DFT results

ferroelectric orthorhombic HfO2, substitutional W on the Hf site, charge -2, spin 1, about C1 symmetry, nucleus: Hf with 7 O at 2.04 to 2.30 Å and 1 W at 2.88 Å, 2.88 Å from the atom with the most spin
functional: hybrid DFT (HSE06)
remark: this charge is never the stable one; the electron may be partly the host's own
N↑ − N↓ in the atom's Voronoi cell: -0.045 electrons
s-orbital spin population in the atom's PAW sphere: -0.001 electrons
PAW-sphere p spin population of the atom: -0.001 electrons
atomic d spin population ρ_d (PAW sphere): -0.036 electrons